Computed values

Q: What does PBEsol give for arsenic on the phosphorus site (As_{P}) in skutterudite IrP₃ (Im-3) (1 in 24)?
A: The substitution energy E_sub is 0.56 eV.

Q: What does r2SCAN+rVV10+SOC give for tin on the aluminum site (Sn_{Al}) in monoclinic In₃AlPAs₃ (Pm) (1 in 4) (remark: doubtful: it includes the strain energy of another functional's geometry)?
A: The substitution energy E_sub is 1.62 eV.

Task: estimate the HSE06 result for lutetium on the indium site (Lu_{In}) (10-fold site) in tetragonal InTe (1 in 16) (remark: doubtful: the cell's symmetry or starting geometry may have kept it from a lower structure).
Answer: substitution energy E_sub -0.90 eV

Task: estimate the PET-OMAD-S (machine-learned potential) result for cadmium on the aluminum site (Cd_{Al}) in tetragonal Ti₂Al (I4/mmm) (1 in 9).
Answer: substitution energy E_sub 0.73 eV

Q: What does HSE06 give for gold on the aluminum site (Au_{Al}) in zinc-blende AlN (1 in 16) (remark: doubtful: it includes the strain energy of another functional's geometry)?
A: The substitution energy E_sub is 8.72 eV.

Q: What does PBEsol give for phosphorus on the oxygen site (P_{O}) in infinite-layer CaCuO₂ (1 in 16)?
A: The substitution energy E_sub is 5.50 eV.

Q: What does MS-PBEl give for lead on the indium site (Pb_{In}) in cubic Ba₂InReO₆ (Fm-3m) (1 in 4) (remark: doubtful: it includes the strain energy of another functional's geometry)?
A: The substitution energy E_sub is 1.62 eV.

Task: estimate the r2SCAN result for silver on the germanium site (Ag_{Ge}) (site 2 of 2) in trigonal Pd₂Ge (P31m) (1 in 9) (remark: doubtful).
Answer: substitution energy E_sub 1.60 eV

Q: What does vdW-DF-cx give for lead on the scandium site (Pb_{Sc}) in thortveitite (Sc₂Si₂O₇) (1 in 6) (remark: doubtful: it includes the strain energy of another functional's geometry)?
A: The substitution energy E_sub is 7.67 eV.

Q: What does PBEsol give for nitrogen on the oxygen site (N_{O}) (site 2 of 5) in monoclinic Y₂VO₅ (C2/c) (1 in 20)?
A: The substitution energy E_sub is 2.29 eV.

Q: What does r2SCAN+rVV10 give for Na substituting for Al in CuAlTe2 (I-42d) (1 in 8)?
A: The substitution energy E_sub is 0.81 eV.

Task: estimate the r2SCAN+SOC result for hafnium on the niobium site (Hf_{Nb}) (12-fold site) in tetragonal Nb₅Se₄ (I4/m) (1 in 15) (remark: doubtful: it includes the strain energy of another functional's geometry).
Answer: substitution energy E_sub -0.15 eV

Q: What does r2SCAN+SOC give for titanium on the tantalum site (Ti_{Ta}) (next to 12 Co, 1 Ta and 3 W) in trigonal Ta₃WCo₈ (P3m1) (1 in 9) (remark: doubtful: it includes the strain energy of another functional's geometry)?
A: The substitution energy E_sub is -0.10 eV.

Q: What does HSE06 give for Sb substituting for As in GeAs2Te4 (R-3m) (1 in 8) (remark: doubtful: it includes the strain energy of another functional's geometry)?
A: The substitution energy E_sub is -0.32 eV.

Task: estimate the r2SCAN result for sulfur on the oxygen site (S_{O}) (site 3 of 3) in monoclinic SrTeO₃ (P2₁/c) (1 in 24).
Answer: substitution energy E_sub 2.41 eV

Task: estimate the LDA result for mercury on the aluminum site (Hg_{Al}) (site 2 of 3) in monoclinic GaAlP₂ (C2) (1 in 9) (remark: doubtful: it includes the strain energy of another functional's geometry).
Answer: substitution energy E_sub 2.30 eV

Task: estimate the AM05 result for Bi substituting for Ca in CaZnO2 (Pnma) (1 in 8) (remark: doubtful: it includes the strain energy of another functional's geometry).
Answer: substitution energy E_sub 5.99 eV

Task: estimate the HSE06 result for selenium on the tellurium site (Se_{Te}) in rhombohedral Na₂SiTeO₆ (R3) (1 in 4) (remark: doubtful: two programs disagree under PBEsol).
Answer: substitution energy E_sub 2.02 eV

Q: What does r2SCAN+rVV10 give for In substituting for Sn (site 1 of 7) in Sn7Ge6Si3 (Pm) (1 in 14)?
A: The substitution energy E_sub is 0.17 eV.

Task: estimate the PBEsol result for antimony on the aluminum site (Sb_{Al}) in CaTi2O4-type MgAl₂O₄ (1 in 12).
Answer: substitution energy E_sub 7.53 eV

Task: estimate the HSE06 result for silicon on the oxygen site (Si_{O}) in alpha-Li₂O (1 in 16) (remark: doubtful: it includes the strain energy of another functional's geometry).
Answer: substitution energy E_sub 10.97 eV

Task: estimate the PBEsol result for germanium on the lead site (Ge_{Pb}) (site 4 of 4) in triclinic Pb₄Sn₂S₃Se₃ (P1) (1 in 8).
Answer: substitution energy E_sub 0.75 eV

Task: estimate the PET-OMat-S (machine-learned potential) result for tin on the antimony site (Sn_{Sb}) (next to 4 Al) in orthorhombic In₂Al₃As₃Sb₂ (Imm2) (1 in 10).
Answer: substitution energy E_sub 1.08 eV

Q: What does PBEsol give for lithium on the tin site (Li_{Sn}) (next to 3 S and 3 Te) in triclinic Pb₄Sn₃S₂Te₅ (P1) (1 in 6)?
A: The substitution energy E_sub is -0.94 eV.